Simulation summary

| Crystal | Symmetry | Functional | Result |
|---|---|---|---|
| MgPd2CuH | P4/mmm | r2SCAN meta-GGA | Cu–H nearest-neighbor distance 1.83 Å; Pd–H nearest-neighbor distance 2.02 Å; Mg–Pd nearest-neighbor distance 2.72 Å |
| Fe₈Ni intermetallic | I4/mmm | r2SCAN meta-GGA | NN Fe–Fe separation 2.47 Å; Fe–Ni nearest-neighbor distance 2.47 Å |
| Rb3PaS8 | I-42m | r2SCAN+rVV10 | NN S–S separation 2.09 Å; Pa–S nearest-neighbor distance 2.69 Å; Rb–S nearest-neighbor distance 3.23 Å |
| Ca₂MgPt₂Sn₃ intermetallic | Cm | r2SCAN meta-GGA | Mg–Pt nearest-neighbor distance 2.72 Å; Pt–Sn nearest-neighbor distance 2.74 Å; Ca–Pt nearest-neighbor distance 3.00 Å |